Simulation summary

Formula	Space group	Case	Theory	Distance from the B atom to its nearest neighbour, Ga (charge +1) [Å]	Distance from the B atom to its nearest neighbour, As (charge -1) [Å]
Ga7AlAs8	F-43m	interstitial B, an ordered alloy	r2SCAN	1.96	1.93